Simulation summary

MgSc3Rh4Te4 in P-43m by r²SCAN+rVV10 -> E_form -1.05 eV atom⁻¹
Cd11Zn4AlPTe15 in Cm by hybrid DFT (HSE06) -> E_form -0.56 eV atom⁻¹
NaMgMoO4(OH) in #62 by hybrid DFT (HSE06) -> E_form -2.08 eV atom⁻¹
nickel silicide Ni3Si in #82 by DFT (r2SCAN) -> E_form -0.35 eV atom⁻¹; vs experiment: Ni3Si (Pm-3m): formation enthalpy -149.1 kJ/mol (298 K)
MgZr8Al2Pb3SnN4 in Pm by DFT (r2SCAN) -> E_form -0.98 eV atom⁻¹
Ti3Ru2Pb2 in I4/mmm by DFT (r2SCAN) -> E_form -0.37 eV atom⁻¹
SiN in #194 by DFT (r2SCAN) -> E_form -0.82 eV atom⁻¹
ordered NiGe0.875Si0.125 in #6 by DFT (r2SCAN) -> E_form -0.29 eV atom⁻¹
Al2VS4 in Pnma by r²SCAN+rVV10 -> E_form -1.29 eV atom⁻¹
Ca5Ge2HI in #140 by DFT (r2SCAN) -> E_form -0.84 eV atom⁻¹
nickel silicide Ni4Si in #87 by DFT (r2SCAN) -> E_form -0.29 eV atom⁻¹
K2NaSrCaY3Mn4O16 in P21/m by DFT (r2SCAN) -> E_form -2.69 eV atom⁻¹